First-principles data

r2SCAN on HSE06 geometries run on anatase (titanium(IV) oxide), nickel-for-titanium substitution (Ni_Ti), charge -2, spin 1, about D2d symmetry, nucleus: Ni with 6 O at 2.01 to 2.09 Å, part of the defect and with the most spin (remark: not checked against measurements) finished: quadrupole coupling eQVzz/h of ⁶¹Ni = 3.26 MHz